At the vdW-DF3-opt1 level, the VMoP2 (10-10) surface (space group P-3m1) (slab thickness = 8.1 Å) shows a calculated band gap of 0.00 eV.
At the HISS+SOC level, the La2ZnPtO6 (11-20) surface (space group R-3) (slab thickness = 11.4 Å) shows a calculated band gap of 2.96 eV.